Calculations on gaseous Hf(NMe2)3(O2CH) (name: tris(dimethylamido)(formato)hafnium) with ωB97X-D3(BJ) yield a minimum bond angle θ(N–Hf–O) of 90 degrees, a largest N–Hf–O bond angle of 147 degrees and a ∠O–Hf–O of 57 degrees.